Simulation summary

Task: estimate the HSE06 result for Al2NbO8V (space group Pmma, #51).
Answer: volume 11.5 Å³/atom

Task: estimate the HSE06 result for Pd2Pb (space group P63/mmc).
Answer: calculated band gap 0.00 eV

Q: What does AM05 give for BeCd3S4 (space group I-42m, #121)?
A: The hole mass (harmonic mean over directions) is 0.384 m_e.

Task: estimate the r2SCAN result for BaHg4Sb2 (space group C2/m) (remark: doubtful: it includes the strain energy of another functional's geometry).
Answer: energy of formation -0.29 eV/atom

Task: estimate the r2SCAN result for AgHg2InS4 (space group Cm).
Answer: energy of formation -0.37 eV/atom

Q: What does MACE-MPA-0 (machine-learned potential) give for CdHgMg4S6 (space group P1, #1)?
A: The bulk modulus is 54 GPa.

Q: What does PBEsol give for TiY5Zn6 (space group Immm, #71)?
A: The density of states within about 0.4 eV of the Fermi level is 0.894 states/eV per atom.

Task: estimate the HSE06+D3(BJ) result for AsOF (space group P21) (-0.5% biaxial strain in the (010) plane).
Answer: calculated band gap 5.01 eV

Task: estimate the PBEsol result for HfNbO4 (space group I-4m2, #119).
Answer: volume 13.4 Å³/atom

Task: estimate the r²SCAN+D3(BJ) result for CuInBr4 (space group C2/m) (-2.4% biaxial strain in the (100) plane).
Answer: energy relative to the unstrained cell 7.707 meV/atom and mean in-plane stress, positive in tension -1.931 GPa

Q: What does SCAN give for Al (space group Im-3m)?
A: The density of states within about 0.2 eV of the Fermi level is 0.417 states/eV per atom and the mean Fermi velocity is 16.50 10⁵ m/s.

Task: estimate the r2SCAN result for CoPt2Si4W2 (space group P3m1, #156).
Answer: volume 15.7 Å³/atom

Q: What does HSE06 give for Ba2Mg4CoPt (space group Amm2) (Amm2 order with 44% unlike pairs)?
A: The density of states within about 0.4 eV of the Fermi level is 0.501 states/eV per atom, the spin polarisation near the Fermi level is -1.39 % and the largest spin moment on one atom is 1.982 μB.

Task: estimate the AM05 result for MnPd8 (space group I4/mmm, #139).
Answer: net moment 0.59 μB/atom

Q: What does HSE06 give for AcCuO6Te (space group P312, #149)?
A: The largest spin moment on one atom is 1.020 μB.

Task: estimate the r2SCAN result for Au6MgTa (space group P4/mmm, #123) (ε_biax = +2.4% in the (100) plane, all other strains zero).
Answer: density of states within about 0.2 eV of the Fermi level 0.567 states/eV per atom, energy relative to the unstrained cell 16.53 meV/atom and mean in-plane stress, positive in tension 5.916 GPa

Q: What does MACE-MPA-0 (machine-learned potential) give for AgAsCsRb (space group P21/m, #11)?
A: The volume is 36.1 Å³/atom.

Q: What does PBEsol give for Zr4RuN4 (space group I4/m)?
A: The reflectance at 589 nm is 52.45 %, the refractive index at 589 nm is 3.283, the extinction coefficient at 589 nm is 3.046, the refractive index at 193 nm is 2.012 and the extinction coefficient at 193 nm is 1.935.

Q: What does HSE06 give for Ag2Pd5Se (space group I4mm, #107)?
A: The energy of formation is -0.19 eV/atom.

Q: What does PBEsol give for CoLaSn (space group P4/nmm, #129)?
A: The density of states within about 0.2 eV of the Fermi level is 0.844 states/eV per atom, the spin polarisation near the Fermi level is -1.00 %, the largest spin moment on one atom is 0.679 μB, the magnetocrystalline anisotropy (positive for an easy axis) is 0.024 meV/atom, the magnetocrystalline anisotropy per volume (positive for an easy axis) is 0.164 MJ/m³ and the orbital moment of the most magnetic element is 0.054 μB.

Q: What does PBEsol give for CdO4SnZn (space group Pmma, #51) (remark: doubtful)?
A: The hole mass (harmonic mean over directions) is 2.974 m_e.

Q: What does PBEsol give for Co2Cu2MoNb3 (space group P4mm, #99)?
A: The density of states within about 0.2 eV of the Fermi level is 1.037 states/eV per atom.

Task: estimate the LDA result for O3Sr2Zn (space group P-3m1, #164).
Answer: calculated band gap 2.76 eV

Task: estimate the MVS result for Ba2LuWO6 (space group P4/mmm).
Answer: density of states within about 0.2 eV of the Fermi level 0.123 states/eV per atom